First-principles data

With the study of adsorption in HSE06+D4 (starting from r2SCAN+rVV10's structures), we obtain for ZrRh$_{2}$SnSb$_{2}$(001) (space group P$\bar{4}$m2, tetragonal) an E$_{ads}$(H) from HSE06+D4 of -0.35 eV.